Formula	Method	Remark	Migration energy of the Al self-interstitial atom (SIA) in the [1-20] direction [eV]
Al self-diffusion in the Σ5 (210)[001] symmetric tilt GB of fcc Al	PBEsol	the same calculation in r2SCAN missed its lab check; may depend on the cell's width	0.60